First-principles data

- 4H-SiC, interstitial platinum (Pt_i), 4H polytype, charge state +2: r2SCAN meta-GGA (remark: such values missed their lab check) initial-state chemical shift of the carbon 1s binding energy for one atom 1.8 Å from the centre of the defect, referenced to the perfect lattice 2.45 eV, initial-state C 1s core-level binding-energy shift relative to the perfect crystal, averaged over 2 atoms 2.1 Å from the defect center 1.90 eV, initial-state C 1s core-level binding-energy shift relative to the perfect crystal, averaged over 2 atoms 3.0 Å from the defect center 0.81 eV, initial-state C 1s core-level binding-energy shift relative to the perfect crystal, averaged over 2 atoms 3.1 Å from the defect center 0.97 eV, initial-state chemical shift of the carbon 1s binding energy for one atom 3.3 Å from the centre of the defect, referenced to the perfect lattice 0.74 eV